DFT results

MgLa$_{3}$Ce$_{3}$Sn (P$\bar{4}$m2, no. 115) (+3% biaxial strain in the (110) plane) was studied in DFT (PBEsol), where its calculated band gap equals 0.00 eV.

Within mBJ, LaYTa2O8 (C2) is found to have a calculated band gap of 5.12 eV.

Within r2SCAN meta-GGA, WZnAl$_{2}$ (Pmm2, no. 25) is found to have a calculated band gap of 0.00 eV.

Within TASK, vacancy-ordered double perovskite Cs2SnBr6 (Fm-3m) is found to have a calculated band gap of 2.47 eV.